Calculated properties

We ran SevenNet-l3i5 (machine-learned potential) on a neutral vacant sulfur site (site 1 of 3) in CaPb4S5 [Immm, no. 71] (30-atom cell, μi = μi(pure element)) and found that its energy of formation is 2.13 eV.
When neutral bismuth on the indium site in Pt9In2Bi [P4/mmm, no. 123] (24-atom cell, μi = μi(pure element)) is calculated with r2SCAN+SOC (remark: doubtful: it includes the strain energy of another functional's geometry), the energy of formation is 2.30 eV.
When a neutral helium interstitial in Y3NiZn2Al3 [P-62m, no. 189] (27-atom cell, μi = μi(pure element)) is calculated with BEEF-vdW (remark: doubtful: it includes the strain energy of another functional's geometry), the energy of formation is 2.29 eV.
We ran HSE06 on a neutral gallium self-interstitial in Ba4Ga2O [P2_1/m, no. 11] (28-atom cell, μi = μi(pure element)) (remark: doubtful: it includes the strain energy of another functional's geometry) and found that its energy of formation is -0.95 eV.
When neutral aluminum on the gold site in Sr2Au2Al [Fdd2, no. 43] (30-atom cell, μi = μi(pure element)) is calculated with r2SCAN+rVV10 (remark: doubtful: it includes the strain energy of another functional's geometry), the energy of formation is 1.13 eV.
When a neutral Bi vacancy in Sc2Zr2BiAs [I4mm] (30-atom cell, from the pure elements) is calculated with HSE06 (remark: doubtful: it includes the strain energy of another functional's geometry), the energy of formation is 3.82 eV.
When a neutral vacant rhodium site in YRhAuAg [Pmmm, no. 47] (32-atom cell, μi = μi(pure element)) is calculated with PET-OMat-S (machine-learned potential), the energy of formation is 1.22 eV.
We ran MACE-MPA-0 (machine-learned potential) on a neutral vacant iodine site (5-fold site) in Rb2PdI6 [I4/m, no. 87] (36-atom cell, μi = μi(pure element)) and found that its energy of formation is 0.52 eV.
We ran r2SCAN on a neutral vacant gallium site in KGa [Pnma, no. 62] (32-atom simulation cell, Ga-rich chemical potentials) and found that its energy of formation is 1.25 eV.
When a neutral O vacancy (site 2 of 2) in BaZnO2 [Cmcm] (32-atom cell, from the pure elements) is calculated with r2SCAN, the energy of formation is 4.83 eV.
When a neutral vacant indium site (site 2 of 8) in In8N5P3 [Pm, no. 6] (32-atom cell, μi = μi(pure element)) is calculated with WC (remark: doubtful: it includes the strain energy of another functional's geometry), the energy of formation is 2.59 eV.
We ran PET-MAD-S 1.6 (machine-learned potential) on a neutral Au vacancy in Mg4AuCu [I422] (48-atom cell, from the pure elements) and found that its energy of formation is 2.03 eV.
When a neutral H interstitial in NiAs-type AlP [P63/mmc] (48-atom cell, P-rich) is calculated with HSE06 (remark: doubtful: it includes the strain energy of another functional's geometry), the energy of formation is 0.81 eV.
We ran r2SCAN-L on a neutral vacant gold site (3-fold site) in Au4InP10 [R3m, no. 160] (30-atom cell, μi = μi(pure element)) (remark: doubtful: it includes the strain energy of another functional's geometry) and found that its energy of formation is 1.35 eV.
When a neutral vacant zinc site (next to 10 Zn) in SrAuZn11 [P-1, no. 2] (26-atom cell, μi = μi(pure element)) is calculated with PET-OMat-S (machine-learned potential), the energy of formation is 0.46 eV.
When a neutral H interstitial in Ti3Zn2N [P4132] (24-atom cell, from the pure elements) is calculated with PBEsol, the energy of formation is -0.37 eV.
When a neutral vacant oxygen site (4-fold site) in CaFeO3 [Pnma, no. 62] (40-atom cell, μi = μi(pure element)) is calculated with r2SCAN, the energy of formation is 1.85 eV.
When neutral manganese on the platinum site (next to 2 Mn and 10 Pt) in MnPt8 [I4/mmm, no. 139] (27-atom simulation cell, Pt-rich chemical potentials) is calculated with r2SCAN+rVV10 (remark: doubtful: it includes the strain energy of another functional's geometry), the energy of formation is 0.51 eV.
We ran PET-MAD-S 1.6 (machine-learned potential) on neutral gold on the vanadium site (site 2 of 3) in V5Au [Cmmm, no. 65] (24-atom simulation cell, Au-rich chemical potentials) and found that its energy of formation is -0.06 eV.
When neutral selenium on the tin site (site 1 of 3) in Sn5TeSe5 [P-1, no. 2] (33-atom cell, μi = μi(pure element)) is calculated with HSE06 (remark: doubtful: it includes the strain energy of another functional's geometry), the energy of formation is 1.23 eV.
We ran r2SCAN on a neutral phosphorus self-interstitial in Al3PAs2 [I-4m2, no. 119] (30-atom cell, μi = μi(pure element)) and found that its energy of formation is 3.56 eV.
When a neutral Cd-on-Sn antisite (site 2 of 2) in CsKCdSn [Amm2] (32-atom cell, from the pure elements) is calculated with PBEsol, the energy of formation is 1.23 eV.
We ran r2SCAN-L on a neutral vacant copper site (next to 2 Cu, 4 In and 6 Ni) in Ni5Cu3In4 [P2/m, no. 10] (24-atom cell, μi = μi(pure element)) (remark: doubtful: it includes the strain energy of another functional's geometry) and found that its energy of formation is 0.82 eV.
When a neutral vacant bromine site (1-fold site) in TeBr4 [C2/c, no. 15] (30-atom simulation cell, Te-rich chemical potentials) is calculated with r2SCAN+D3(BJ), the energy of formation is 0.66 eV.